First-principles data

Within r2SCAN meta-GGA, a dilute As impurity in Mn2Ge (P63/mmc) (remark: it replaces Ge; with a chemical potential of -0.36 eV for the replaced atom) is found to have a heat of solution from its element of -0.44 eV.

A (011) slab of CuMg2(PO4)2 (P-1) (top layer Mg, then O) was studied in r2SCAN meta-GGA, where its outer atoms move out from slab middle (Mg) equals -0.72 Å.

The point defect Sr_Y in SrY2O4 (Pnma) (site 4c at 0.08 0.25 0.39) was studied in r2SCAN with HSE06 band edges (remark: further charges may be stable), where its zero phonon line (electron capture at charge 0) equals 4.26 eV, its relaxation energy (electron capture at charge 0) equals 0.97 eV, its mean phonon energy (electron capture at charge 0) equals 50 meV, its lower bound on the Huang Rhys factor (electron capture at charge 0) equals 19.5, its classical barrier to nonradiative capture (electron capture at charge 0) equals 2.79 eV and its emission peak if radiative (electron capture at charge 0) equals 3.29 eV.

Within r2SCAN meta-GGA, a dilute Al solute in V3CP (Cmcm) (remark: it replaces P; with a chemical potential of -1.99 eV for the replaced atom) is found to have a heat of solution from its element of -0.03 eV.

Interstitial vanadium in YVO4 (I41/amd) was studied in r2SCAN with HSE06 band edges (remark: further charges may be stable), where its unpaired electrons (charge +5) equals 0.00, its unpaired electrons (charge +4) equals 1, its unpaired electrons (charge +3) equals 2, its unpaired electrons (charge +2) equals 3 and its unpaired electrons (charge +1) equals 2.

Within r2SCAN meta-GGA, the point defect v_B^0 in B6P (R-3m) (site 18h at 0.1 0.9 0.38, B-rich) is found to have a formation energy of 5.18 eV.

C8H8Cu3I3N6S (P-1) was studied in r2SCAN+rVV10, where its formation energy equals -0.04 eV per atom.

Within r2SCAN+rVV10 with HSE06 band edges, the point defect N_Te in InTe (R-3m) is found to have a unpaired electrons (charge 0) of 1 and a unpaired electrons (charge -1) of 0.00.

Within r2SCAN meta-GGA, a (10-11) slab of Mg3Rh4Sb (R-3m) (top layer a half-occupied layer of Mg, then Rh, Mg, Rh and Sb) is found to have an outer atoms move out from slab middle (Mg) of -0.04 Å.

A (10-10) slab of LaCuIn (P-62m) (top layer La, then Cu) was studied in r2SCAN meta-GGA, where its surface energy equals 1.12 J/m².

The point defect v_Y in Y3ScO6 (Ia-3) (in the growth that favours it most) was studied in r2SCAN with HSE06 band edges, where its formation energy with Fermi level in mid gap equals 2.80 eV.

A (100) slab of CuP2 (P21/c) (top layer Cu, then P, from the bulk band edges) was studied in HSE06 hybrid DFT, where its ionization energy equals 4.51 eV.

Within r2SCAN with HSE06 band edges, the point defect Nb_Ti in Sr2Ti3O8 (C2/m) (site 4h at 0 0.27 0.5) (remark: further charges may be stable) is found to have a transition level above valence band (+1/0) of 3.66 eV and a transition level below conduction band (+1/0) of 0.84 eV.

Within r2SCAN+rVV10 with HSE06 band edges, Te vacancy in Ag2GaAlTe4 (I-4) is found to have a zero phonon line (electron capture at charge +2) of 0.95 eV, a relaxation energy (electron capture at charge +2) of 0.63 eV, a mean phonon energy (electron capture at charge +2) of 9 meV, a lower bound on the Huang Rhys factor (electron capture at charge +2) of 71.3 and a classical barrier to nonradiative capture (electron capture at charge +2) of 0.04 eV.

The (101) surface of BaHf(PO4)2 (C2/m) (ending in O over O and 2 O, from the bulk band edges) was studied in r2SCAN meta-GGA, where its ionization energy equals 7.81 eV.

A (110) slab of Gd3NbO7 (Cmcm) (top layer a half-occupied layer of O, then 2 O and Gd, from the bulk band edges) was studied in HSE06 hybrid DFT, where its electron affinity equals 2.55 eV.